1. 6-layer MoS₂ in AbA BcB AbA CaC AbA BcB stacking, sites lettered from the bottom, anions in capitals: r2SCAN+rVV10 (remark: not checked against measurements) layer-projected weight of the conduction band minimum (CBM) on layer 5 from the bottom 0.00 %, layer-projected weight of the conduction band minimum (CBM) on layer 6 from the bottom 0.00 %
2. a 6-layer stack of WSe2 in AbA CaC AbA CaC AbA BcB stacking, sites lettered from the bottom, anions in capitals: r2SCAN+rVV10 (remark: not checked against measurements) layer-projected weight of the conduction band minimum (CBM) on layer 5 from the bottom 14 %, layer-projected weight of the conduction band minimum (CBM) on layer 6 from the bottom 3 %